{"compound": "4H-carborundum", "space_group": "P6_3mc, No. 186", "system": "C–C defect pair (C_i–C_i), 4H polytype, charge +1, spin 1/2, about Cs symmetry, nucleus: C with 1 C at 1.43 Å and 3 Si at 1.83 to 1.86 Å, 2.38 Å from the atom with the most spin", "method": "PBEsol on HSE06 geometries", "¹³C isotropic hyperfine parameter a_iso [MHz]": 6.59, "b(¹³C) (where A∥ = a + 2b) [MHz]": 8.89, "spin-up minus spin-down electron count in the atom's Voronoi cell [electrons]": 0.075}